Computed values

Q: What does transition-state theory with Eckart tunneling on PW6B95-D3(BJ)//ωB97X-D3(BJ) give for the gas-phase reaction of the precursor Ir(hfac)(CO)₂ with the co-reactant Si₂H₆, giving Ir(SiH₃)₂(hfac)(CO)₂ by oxidative addition (hfac: hexafluoroacetylacetonate) (remark: the same calculation in ωB97M-V missed its lab check on rates; may be far slower at low pressure)?
A: The decadic logarithm of the reaction rate constant in cm³ per molecule per second at 100 °C in the high-pressure limit is -25.6, the decadic logarithm of the reaction rate constant in cm³ per molecule per second at 200 °C in the high-pressure limit is -23.3, the decadic logarithm of the reaction rate constant in cm³ per molecule per second at 300 °C in the high-pressure limit is -21.8 and the decadic logarithm of the reaction rate constant in cm³ per molecule per second at 400 °C in the high-pressure limit is -20.8.

Task: estimate the PBE0-D3(BJ) on r2SCAN+rVV10 geometries result for the reaction Sr-O + H2 → Sr-H + H-O of one molecule with one Sr-O bond in amorphous SrTiO3 (at one 2.47 Å bond picked for a low product, with the attacked Sr bonded to 8 O, and the leaving O to 1 Ti and 2 Sr at angles of 102° and 117° to the bond) (remark: barely checked against measurements; a learned potential made the glass; other bonds change too; probably about 0.2 eV too low, to judge by coupled cluster on molecules; the search is unsure in glasses with a metal; reducing the cations instead may be far more favourable; the attacked bond doesn't fully break; a higher saddle may lie on the way).
Answer: transition-state energy relative to the gas-phase molecule and pristine glass 0.72 eV and transition-state energy above the molecule's lowest state beside the bond 0.52 eV